crystal	symmetry	functional	remark	ΔH_f [eV/atom]
ordered GeSe0.8Te0.2	Immm	GGA-PBEsol	-	-0.19
Ba2PdPtSi4	Amm2	MS-B86bl	doubtful: it includes the strain energy of another functional's geometry	-0.63